{"formula": "CdSnO3", "sg": "R32", "xc": "SevenNet-l3i5 (machine-learned potential)", "heat of formation [eV per atom]": -1.39}
{"formula": "HfZrS4", "case": "two-dimensional (2D) nanosheet", "xc": "LDA", "calculated direct gap Eg,dir [eV]": 0.951}